When the prereaction complex for the ligand exchange Al(CH3)2Cl(g) + SiH3N(CH3)2(g) → Al(N(CH3)2)(CH3)2(g) + SiH3Cl(g) (singlet) is calculated with ωB97X-D3(BJ), the Al-Cl bond length (bond that breaks during the reaction) is 2.17 Å, the MBO of the Al–Cl bond that breaks in the reaction is 0.97, the Si-N bond length (bond that breaks during the reaction) is 1.80 Å, the MBO of the Si–N bond that breaks in the reaction is 0.86, the Al–N separation for the bond created by the reaction is 2.04 Å and the MBO of the Al–N bond that forms in the reaction is 0.49.
We ran ωB97X-D3(BJ) on gaseous AlCl(OH)⁺ (singlet, cation of: chloro(hydroxo)aluminium) and found that its aluminum–chlorine distance is 1.994 Å, its aluminum–oxygen distance is 1.590 Å and its angle between the Al–Cl and Al–O bonds is 179 deg.
We ran ωB97X-D3(BJ) on the post-reactive complex for PtCl2(CO)2 + AlH(CH3)2 → PtHCl(CO)2 + Al(CH3)2Cl (ligand exchange, gas phase) (singlet) and found that its Al–Cl separation for the bond created by the reaction is 2.19 Å and its MBO of the Al–Cl bond that forms in the reaction is 0.88.
We ran ωB97X-D3(BJ) on the product complex of the gas-phase ligand exchange Al(CH3)2Cl + AlH3 → AlH(CH3)2 + AlH2Cl (singlet) and found that its Al–Cl separation for the bond created by the reaction is 2.10 Å and its MBO of the Al–Cl bond that forms in the reaction is 1.14.
When an intermediate in the gas-phase exchange of ligands between MoCl4 and Al(CH3)3 to give Mo(CH3)Cl3 and Al(CH3)2Cl (triplet, with both the old and the new bonds) is calculated with ωB97X-V, the Al–Cl separation for the bond created by the reaction is 2.20 Å and the MBO of the Al–Cl bond that forms in the reaction is 0.78.
We ran ωB97X-D3(BJ) on the reactant complex of the gas-phase ligand exchange ZrCl4 + Al(CH3)3 → Zr(CH3)Cl3 + Al(CH3)2Cl (singlet) and found that its Al–Cl separation for the bond created by the reaction is 2.25 Å and its MBO of the Al–Cl bond that forms in the reaction is 0.69.
When gaseous AlCl2(dmp) (dmp: 3-dimethylaminopropyl) is calculated with PBE0-D3(BJ), the coordination bond length Al-Cl, central atom to ligand is 2.137 Å, the coordination bond length Al-C, central atom to ligand is 1.965 Å, the coordination bond length Al-N, central atom to ligand is 2.034 Å, the IAO atomic charge at the Al center is 0.97 e and the Bader charge of the central Al atom is 2.39 e.
When the exchange reaction AlCl3(g) + AlI3(g) → AlCl2I(g) + AlClI2(g) is calculated with ωB97X-D3(BJ), the length of the first reactant's aluminum–chlorine bond undergoing reaction is 2.07 Å, the Al–Cl Mayer bond order in the first reactant (reacting bond) is 1.27, the atomic charge of Al in the first reactant from Hirshfeld population analysis is 0.54 e, the length of the reacting Al–I bond in the second reactant is 2.43 Å, the Mayer's bond order for the reacting aluminum-iodine bond in the second-listed reactant is 1.29 and the q_Hirshfeld(Al) in reactant 2 is 0.35 e.
We ran ωB97X-D3(BJ) on the reactant adduct in the vapor-phase ligand-exchange step ZnCl2 + AlH(CH3)2 → ZnHCl + Al(CH3)2Cl (singlet) and found that its Al–Cl separation for the bond created by the reaction is 2.29 Å and its MBO of the Al–Cl bond that forms in the reaction is 0.58.
When gaseous AlCl2(SMe) (name: dichloro(methanethiolato)aluminium) is calculated with ωB97X-D3(BJ), the distance between the central Al atom and a coordinating Cl atom is 2.075 Å, the aluminum–sulfur distance is 2.141 Å, the chlorine–aluminum–chlorine angle is 120 deg and the angle between the Al–Cl and Al–S bonds is 120 deg.
When the reactant adduct in the vapor-phase ligand-exchange step AlCl3 + SiH(CH3)3 → AlHCl2 + SiCl(CH3)3 (singlet) is calculated with ωB97X-D3(BJ), the Al-Cl bond length (bond that breaks during the reaction) is 2.10 Å, the MBO of the Al–Cl bond that breaks in the reaction is 1.14, the Si-H bond length (bond that breaks during the reaction) is 1.54 Å, the MBO of the Si–H bond that breaks in the reaction is 0.62, the Al–H separation for the bond created by the reaction is 1.77 Å and the MBO of the Al–H bond that forms in the reaction is 0.31.
We ran PBE0-D3(BJ) on gaseous AlCl2 and found that its coordination bond length Al-Cl, central atom to ligand is 2.101 Å, its IAO atomic charge at the Al center is 0.72 e and its Bader charge of the central Al atom is 1.63 e.
We ran ωB97X-D3(BJ) on the reactant adduct in the vapor-phase ligand-exchange step WO2Cl2 + Al(CH3)3 → WO2(CH3)Cl + Al(CH3)2Cl (singlet) and found that its Al–Cl separation for the bond created by the reaction is 3.92 Å and its MBO of the Al–Cl bond that forms in the reaction is 0.00.
When the gas-phase ligand-exchange TS for RhCl(PF3)2 + Al(CH3)3 → Rh(CH3)(PF3)2 + Al(CH3)2Cl (singlet path, step 1 of 2) is calculated with ωB97X-D3(BJ), the Al–Cl separation for the bond created by the reaction is 3.09 Å and the MBO of the Al–Cl bond that forms in the reaction is 0.07.
We ran ωB97X-D3(BJ) on the product complex of the gas-phase ligand exchange MoOCl4 + Al(C2H5)3 → MoO(C2H5)Cl3 + Al(C2H5)2Cl (singlet) and found that its Al–Cl separation for the bond created by the reaction is 2.26 Å and its MBO of the Al–Cl bond that forms in the reaction is 0.69.
We ran ωB97X-D3(BJ) on the reactant complex of the gas-phase silylation AlCl3 + SiH2Cl2 → Al(SiHCl2)Cl2 + HCl (singlet) and found that its Al-Cl bond length (bond that breaks during the reaction) is 2.11 Å, its MBO of the Al–Cl bond that breaks in the reaction is 1.11, its H-Si bond length (bond that breaks during the reaction) is 1.47 Å, its MBO of the H–Si bond that breaks in the reaction is 0.94, its Al–Si separation for the bond created by the reaction is 3.42 Å and its MBO of the Al–Si bond that forms in the reaction is 0.02.
When gaseous AlCl(SH)⁻ (singlet, anion of: chloro(sulfanyl)aluminium) is calculated with ωB97X-D3(BJ), the aluminum–chlorine distance is 2.271 Å, the aluminum–sulfur distance is 2.323 Å and the angle between the Al–Cl and Al–S bonds is 94 deg.
We ran ωB97X-D3(BJ) on gaseous AlCl2(OSiMe3)⁻ (doublet, anion of: dichloro(trimethylsiloxo)aluminium) and found that its distance between the central Al atom and a coordinating Cl atom is 2.206 Å, its aluminum–oxygen distance is 1.740 Å, its chlorine–aluminum–chlorine angle is 106 deg, its smallest ∠(Cl–Al–O) is 107 deg and its ∠(Cl–Al–O)_max is 108 deg.
We ran ωB97X-D3(BJ) on the transition state of the gas-phase ligand exchange GeCl4 + AlH3 → GeHCl3 + AlH2Cl (singlet path) and found that its length of the developing aluminum–chlorine bond is 2.44 Å and its Mayer bond index for the forming Al-Cl bond is 0.43.
When the gas-phase ligand-exchange TS for SiCl4 + AlH(CH3)2 → SiHCl3 + Al(CH3)2Cl (singlet path, step 2 of 2) is calculated with ωB97X-D3(BJ), the Al–Cl separation for the bond created by the reaction is 2.25 Å and the MBO of the Al–Cl bond that forms in the reaction is 0.68.
When the insertion Al(CH3)2Cl(g) + SiF2(g) → Al(SiClF2)(CH3)2(g) is calculated with ωB97X-D3(BJ), the distance in the product between the formerly bonded Al and Cl atoms is 3.69 Å, the Al-Cl Mayer BO (cleaved bond, product) is 0.05, the r_Al–Si (new bond, product geometry) is 2.45 Å, the Al-Si Mayer BO (bond formed, product) is 0.84, the r_Si–Cl (new bond, product geometry) is 2.06 Å and the Si-Cl Mayer BO (bond formed, product) is 1.13.
We ran ωB97X-V on an intermediate in the gas-phase exchange of ligands between NiCl2 and Al(CH3)3 to give Ni(CH3)Cl and Al(CH3)2Cl (triplet, with both the old and the new bonds) and found that its Al–Cl separation for the bond created by the reaction is 2.25 Å and its MBO of the Al–Cl bond that forms in the reaction is 0.71.
When an intermediate in the gas-phase exchange of ligands between BCl3 and AlH(CH3)2 to give BHCl2 and Al(CH3)2Cl (singlet, with both the old and the new bonds) is calculated with ωB97X-D3(BJ), the Al–Cl separation for the bond created by the reaction is 2.25 Å and the MBO of the Al–Cl bond that forms in the reaction is 0.68.
When the product complex of the gas-phase ligand exchange Co(tmeda)Cl2 + AlH3 → CoH(tmeda)Cl + AlH2Cl (quartet; tmeda: tetramethylethylenediamine) is calculated with ωB97X-D3(BJ), the Al–Cl separation for the bond created by the reaction is 2.15 Å and the MBO of the Al–Cl bond that forms in the reaction is 1.01.
We ran ωB97X-D3(BJ) on gaseous AlCl2Br⁻ (doublet, anion of: bromodichloroaluminium) and found that its distance between the central Al atom and a coordinating Cl atom is 2.188 Å, its aluminum–bromine distance is 2.362 Å, its angle between the Al–Br and Al–Cl bonds is 107 deg and its chlorine–aluminum–chlorine angle is 108 deg.
When the product complex of the gas-phase ligand exchange MoCp2Cl2 + AlH3 → MoHCp2Cl + AlH2Cl (singlet) is calculated with ωB97X-D3(BJ), the Al–Cl separation for the bond created by the reaction is 2.16 Å and the MBO of the Al–Cl bond that forms in the reaction is 0.96.
We ran ωB97X-D3(BJ) on an intermediate of the gas-phase ligand exchange MoO2Cl2 + Al(N(CH3)2)3 → MoO2(N(CH3)2)Cl + Al(N(CH3)2)2Cl (singlet, with both the old and the new bonds) and found that its Al–Cl separation for the bond created by the reaction is 2.23 Å and its MBO of the Al–Cl bond that forms in the reaction is 0.72.
When gaseous AlCl2(NSi2H6)⁻ (doublet, anion of: dichloro(disilylamido)aluminium) is calculated with ωB97X-D3(BJ), the distance between the central Al atom and a coordinating Cl atom is 2.200 Å, the aluminum–nitrogen distance is 1.858 Å, the chlorine–aluminum–chlorine angle is 109 deg, the smallest ∠(Cl–Al–N) is 104 deg and the ∠(Cl–Al–N)_max is 107 deg.
When the post-reactive complex for ZrCl4 + Al(C2H5)3 → Zr(C2H5)Cl3 + Al(C2H5)2Cl (ligand exchange, gas phase) (singlet) is calculated with ωB97X-D3(BJ), the Al–Cl separation for the bond created by the reaction is 2.28 Å and the MBO of the Al–Cl bond that forms in the reaction is 0.61.
When gaseous AlClI⁻ (singlet, anion of: chloroiodoaluminium) is calculated with ωB97X-D3(BJ), the aluminum–chlorine distance is 2.252 Å, the aluminum–iodine distance is 2.703 Å and the angle between the Al–Cl and Al–I bonds is 97 deg.
We ran ωB97X-D3(BJ) on gaseous AlCl(NH2)⁺ (singlet, cation of: amidochloroaluminium) and found that its aluminum–chlorine distance is 1.999 Å, its aluminum–nitrogen distance is 1.708 Å and its angle between the Al–Cl and Al–N bonds is 180 deg.
We ran ωB97X-D3(BJ) on the gas-phase ligand exchange AlCl3 + Si2H6 → AlHCl2 + SiH3SiH2Cl and found that its length of the first reactant's aluminum–chlorine bond undergoing reaction is 2.07 Å, its Al–Cl Mayer bond order in the first reactant (reacting bond) is 1.27, its atomic charge of Al in the first reactant from Hirshfeld population analysis is 0.54 e, its length of the reacting Si–H bond in the second reactant is 1.49 Å, its Mayer's bond order for the reacting silicon-hydrogen bond in the second-listed reactant is 0.95 and its Si Hirshfeld charge (reaction site, second reactant) is 0.2 e.